Simulation summary

Q: What does PBEsol give for the band of the Si-O stretch of OH bonded to Si (mixed with the bend of OH bonded to Si; motion of the slab's own bonds; 5 modes per cell) at the reacting site before the step O-H* + Si(nPr)Cl3 → O-SiCl3* + C3H8 on α-cristobalite SiO$_2$(101) surface with 4.9 single silanol groups per nm² (supercell cross-section 1.6 nm²)?
A: The average interatomic distance in the bonds that stretch is 1.641 angstrom.